| formula | symmetry | system | method | remark | result |
|---|---|---|---|---|---|
| Co2ZnAl3 | P4/mmm | - | r2SCAN | - | formation enthalpy -0.35 eV per atom |
| EuBi₂O₄Cl | P4/mmm, tetragonal | point defect V_Eu (q = 0), pure-element reservoirs, 32-atom supercell | r2SCAN | doubtful: it includes the strain energy of another functional's geometry | defect formation energy 13.23 eV |
| Y₉Al₃N₂ | P-3m1, trigonal | point defect Nᵢ (q = 0), pure-element reservoirs, 28-atom supercell | PBEsol | - | defect formation energy -4.64 eV |
| ZrFeNi₂Pd₂ | Imm2, orthorhombic | - | LAK | doubtful: it includes the strain energy of another functional's geometry | energy relative to the composition-weighted average of ZrFeNi₄ and ZrFePd₄ in their F-43m forms 2.837 meV atom⁻¹ |
| ScCrO₄ | I4₁/amd, tetragonal | (110) face, 9.5 Å thick film | PBEsol | - | surface energy σ 0.72 J/m^2 |
| Ga7AlN5As3 | P1 | - | SCAN+rVV10 | - | DOS within ~0.4 eV of EF 0.079 states/eV per atom |
| CaPd₄P₂ | P4₂/mnm, tetragonal | (001) face, 5.5 Å thick film | rev-vdW-DF2 | - | workfunction 4.22 eV |
| SnSb₂Te₄ | R-3m, rhombohedral | point defect Re_Sb, 1 of 8 replaced | LDA | doubtful: it includes the strain energy of another functional's geometry | substitution energy 1.83 eV |